Computed values

At the r2SCAN level, a neutral vacancy (V_{Ge}) (site 1 of 2) in Ge (P42/mnm) (48-atom cell) shows a calculated max. energy gap near E_F of 0.470 eV and a calculated energy gap between occupied and unoccupied states of 0.000 eV.
According to r2SCAN+D3(BJ), Zn substituting for In (site 4 of 6) in In3GaSe2S2 (P3m1) (1 in 18) has a cell parameter a of 3.874 Å, a lattice parameter c of 32.47 Å, an average bond length at the dopant site (4 nearest neighbors) of 2.417 Å and a relative change in mean atomic volume of -1.270 %.